DFT results

## Be₂MgTe₃ (space group Cc)
r2SCANh results
E_f: -0.7 eV atom⁻¹

## (1 0 0)-oriented CuHf₂Si₂ surface (space group P4/mbm)
r²SCAN results
specific surface energy: 1.8 J m⁻²

## CuSbS₃ (space group R3̄)
a fit to the RPA's screening (on r2SCAN's bands) results
inverse screening length μ: 1.26 Å⁻¹

## Zr2Fe2Ni5 (space group C2/m), (20-1) surface
r²SCAN results
specific surface energy: 2.2 J m⁻²

## stannite-type ZnCu₂SiTe₄
an optimally tuned hybrid with spin-orbit coupling results
calculated energy gap: 0.9 eV
experiment: band gap 1.47 eV (tetragonal)

## Nb₂CsS₄ (space group Pnnm)
r2SCAN+rVV10 results
E_f: -1.4 eV atom⁻¹

## Ga₂Sc₅Sb₂ (space group Cmce)
r2SCAN, from the Fermi surface results
directionally averaged Drude plasma energy: 1.21 eV

## MgCdSi2P4 (space group I-4)
AMSET without the carriers' screening of phonons (r2SCAN's bands fitted to HSE06's, with spin-orbit coupling) results
fraction of hole scattering due to polar phonons in the pure crystal at 600 K: 87 %
AMSET peak σS² along the most favorable axis divided by σS² along the least favorable axis at equal p-type doping and 600 K: 1.2
peak thermoelectric power factor (PF) for holes along the most favorable axis calculated with AMSET at 600 K: 29.6 μW/(cm K²)
AMSET electrical conductivity at 600 K for a hole concentration of 10¹⁹ cm⁻³: 24 S/cm
AMSET carrier mobility at a p-type doping level of 10¹⁹ cm⁻³ and T = 600 K: 15 cm² V⁻¹ s⁻¹

## AlZnNa (space group Imma), pair: Al Zn
a learned potential, in random cells that it relaxed and DFT didn't results
ordering energy ΔE_ord from a machine-learned interatomic potential, in cells optimised with that potential and not with DFT: 1 meV/atom

## TiCu₂Te₃ (space group C2/m), gap: HSE06, wavelength: 248, period: 100, width: 30, height: 200
Meep, on r2SCAN+rVV10 results
WGP extinction ratio at 248 nm: 55.7 dB
wire-grid polarizer transmittance at 248 nm: 33 %

## CuPtBa₆ (space group Amm2)
r²SCAN results
volume per atom: 47 Å3/atom

## (1 1 3)-oriented Zr₃HfN₂ surface (space group Amm2)
r²SCAN results
specific surface energy: 2.3 J m⁻²

## Zn2TeSe (space group R3m)
Boltzmann equation in r2SCAN+rVV10 results
relative coherence contribution to the lattice thermal conductivity at 300 K (BTE, r2SCAN): 0.70 %
anisotropy factor κ_lat(max)/κ_lat(min) at T = 300 K from the BTE with the r2SCAN meta-GGA: 1.06
minimum over directions of the lattice thermal conductivity κl at 300 K from r2SCAN Boltzmann transport: 11.53 W/(m·K)
mean relative phonon linewidth at 300 K (BTE, r2SCAN): 1.06 %
r2SCAN BTE lattice thermal conductivity at 300 K, averaged over x, y and z: 12.00 W/(m·K)

## (3 1 1̄)-oriented InMg₂AgSe₄ surface (space group Cm)
r2SCAN+rVV10 results
specific surface energy: 0.6 J m⁻²

## BaCaZr2O6 (space group Imm2)
G₀W₀@r2SCAN results
electron complexity factor (G0W0): 1.3
minimum eigenvalue of the G0W0 electron effective mass tensor: 0.62 mₑ
me* (G0W0, heaviest direction): 2.17 mₑ
assured electron complexity factor (G0W0): 1.3
assured electron DOS mass mde from one-shot GW: 1.01 mₑ

## W₃HfN₄ (space group Pm3̄m)
r²SCAN results
volume per atom: 10 Å3/atom

## TiHf₇O₁₆ (space group P1), temperature: 300
HSE results
component of the lattice thermal conductivity tensor along c at 300 K (DFT-HSE06, BTE): 3.32 W/(m·K)

## Ca9Mg4Ni (space group P63/mmc)
r²SCAN results
magnetic moment: 0.0 μ_B/atom

## Cu2GeTeSe2 (space group Cmc21)
HSE results
calculated smallest direct band-gap energy Eg,dir: 0.89 eV

## IrBi3 (space group Pnma)
LDA results
magnetic moment: 0.0 μ_B/atom

## CdHgTe₂ (space group P4̄m2)
r2SCAN+rVV10 results
volume per atom: 35 Å3/atom

## TcTiB₂ (space group Pnma)
isotropic Eliashberg theory in r2SCAN results
Tc (isotropic Migdal–Eliashberg): 1.8 K

## Sn₃NaSe₄ (space group I4/mmm)
r2SCAN+rVV10 results
E_f: -0.6 eV atom⁻¹

## CrYO₄F (space group P2₁/c)
r2SCAN+U results
E_f: -2.8 eV atom⁻¹